Calculated properties

When hexagonal Ca<sub>3</sub>GaIn<sub>2</sub>Mg<sub>3</sub> in P-62m is calculated with r2SCAN+D3(BJ)-ATM, the E<sub>form</sub> is -0.42 eV atom⁻¹. We ran r2SCAN+SOC on Sc8Si4TeSe3 in R-3m (remark: doubtful: it includes the strain energy of another functional's geometry) and found that its E<sub>form</sub> is -1.26 eV atom⁻¹. When tetragonal GeNSc<sub>3</sub> in P4/mbm is calculated with PET-MAD-S 1.6 (machine-learned potential), the E<sub>form</sub> is -1.33 eV atom⁻¹. When a two-dimensional crystal of monoclinic SSb<sub>6</sub>Te<sub>8</sub> in Cm (1L) is calculated with PET-OMAD-S+D3(BJ) (machine-learned potential), the E<sub>form</sub> is 0.00 eV atom⁻¹. When monoclinic CaO<sub>8</sub>Sr<sub>3</sub>Zn<sub>4</sub> in Pm is calculated with GGA-PBEsol, the E<sub>form</sub> is -2.19 eV atom⁻¹. We ran r2SCAN-L on cubic CaF<sub>6</sub>In in Fm-3m (remark: doubtful: it includes the strain energy of another functional's geometry) and found that its E<sub>form</sub> is -2.71 eV atom⁻¹. When rhombohedral Al<sub>2</sub>CuNi in R3m is calculated with HSE (remark: doubtful: it includes the strain energy of another functional's geometry), the E<sub>form</sub> is -0.10 eV atom⁻¹. We ran r²SCAN on orthorhombic CoNiSi<sub>2</sub>Zr<sub>2</sub> in Pmc2<sub>1</sub> and found that its E<sub>form</sub> is -0.87 eV atom⁻¹. When tetragonal AgPtRh in P4/nmm is calculated with PET-OMAD-S (machine-learned potential), the E<sub>form</sub> is 0.00 eV atom⁻¹. When hexagonal C<sub>7</sub>Nb<sub>2</sub>W<sub>5</sub> in P-6m2 is calculated with MACE-MPA-0 (machine-learned potential), the E<sub>form</sub> is -0.14 eV atom⁻¹. We ran PET-OMat-S (machine-learned potential) on orthorhombic Cu<sub>3</sub>NiRu<sub>5</sub> in Imm2 and found that its E<sub>form</sub> is 0.18 eV atom⁻¹. When rhombohedral AsLiSn in R-3m is calculated with r²SCAN (remark: doubtful: it includes the strain energy of another functional's geometry), the E<sub>form</sub> is -0.42 eV atom⁻¹. We ran r²SCAN on CaCoNi2Ga4 in R-3m and found that its E<sub>form</sub> is -0.37 eV atom⁻¹. We ran rVV10 on monoclinic Ge<sub>3</sub>NbSiTi in C2 (remark: doubtful: it includes the strain energy of another functional's geometry) and found that its E<sub>form</sub> is -0.25 eV atom⁻¹. When monoclinic Ag<sub>6</sub>Au<sub>2</sub>Li<sub>3</sub> in C2/m is calculated with vdW-DF-cx (remark: doubtful: it includes the strain energy of another functional's geometry), the E<sub>form</sub> is -0.19 eV atom⁻¹. We ran MS2 on cubic Cl<sub>6</sub>CsFrTe in F-43m and found that its E<sub>form</sub> is -1.40 eV atom⁻¹.